1. polar Pca2₁ orthorhombic ZrO₂, (011) film at -3% biaxial strain, lowest unconstrained path found for polarization reversal in 32 formula units: r2SCAN+rVV10 (remark: not checked against measurements; the path passes a structure below both polar states) energy barrier to polarisation reversal, ΔE_b 10.7 meV per formula unit
2. Co-doped wurtzite ZnO with Co on 8.33% of cation sites, stress-free, one quasi-random Zn44Co4O48 cell, lowest unconstrained path found for polarization reversal in 48 formula units: LDA (remark: not checked against measurements; a structure has almost no gap, so the k-mesh may be too coarse) energy barrier to polarisation reversal, ΔE_b 66.3 meV per formula unit
3. wurtzite-type ZnO containing 4.17 at.% substitutional selenium on an anion basis, stress-free, Zn48O46Se2 cell, uniform polarization reversal through the layered hexagonal structure: r2SCAN+rVV10 (remark: not checked against measurements) energy barrier to polarisation reversal, ΔE_b 145.0 meV per formula unit, energy of the switched state referenced to the as-built state, dopants staying on the same sites 0.0 meV per formula unit, half the switched polarization along c 83.5 μC/cm2
4. wurtzite-type Zn₀.₆₇Mg₀.₃₃O containing 2.08 at.% substitutional selenium on an anion basis, stress-free, one quasi-random Zn32Mg16O47Se cell, uniform polarization reversal through the layered hexagonal structure: LDA (remark: not checked against measurements) energy barrier to polarisation reversal, ΔE_b 71.8 meV per formula unit, energy of the switched state referenced to the as-built state, dopants staying on the same sites 8.2 meV per formula unit, half the switched polarization along c 82.8 μC/cm2
5. polar orthorhombic ZrO₂ (space group Pca2_1) with 6.25% of the cations replaced by La and 3.12% of the anions replaced by F, stress-free, one quasi-random Zr30La2O62F2 cell, uniform polarization reversal with oxygen crossing the cation planes, through Pbcm: r2SCAN+rVV10 (remark: not checked against measurements) energy barrier to polarisation reversal, ΔE_b 133.4 meV per formula unit, energy of the switched state referenced to the as-built state, dopants staying on the same sites 5.5 meV per formula unit, half the switched polarization along c 66.4 μC/cm2
6. wurtzite GaN alloyed with Sr and Sn at 16.7% and 16.7% of the cation sites, respectively, stress-free, one quasi-random Ga32Sr8Sn8N48 cell, lowest unconstrained path found for polarization reversal in 48 formula units: LDA (remark: not checked against measurements) energy barrier to polarisation reversal, ΔE_b 68.4 meV per formula unit
7. polar orthorhombic (Pca21) Hf₀.₅Zr₀.₅O₂ with Ca on 3.12% of the cation sites and Ta on 6.25% of the cation sites, stress-free, one quasi-random Zr15Hf14Ta2CaO64 cell, uniform polarization reversal through the tetragonal structure: PBEsol (remark: not checked against measurements) energy barrier to polarisation reversal, ΔE_b 53.4 meV per formula unit, energy of the switched state referenced to the as-built state, dopants staying on the same sites -3.8 meV per formula unit, half the switched polarization along c 54.6 μC/cm2
8. Be-doped wurtzite ZnO with Be on 8.33% of cation sites, (0001) film at +1% biaxial strain, one quasi-random Zn44Be4O48 cell, uniform polarization reversal through the layered hexagonal structure: LDA (remark: not checked against measurements) energy barrier to polarisation reversal, ΔE_b 219.7 meV per formula unit, energy of the switched state referenced to the as-built state, dopants staying on the same sites 0.0 meV per formula unit, half the switched polarization along c 86.3 μC/cm2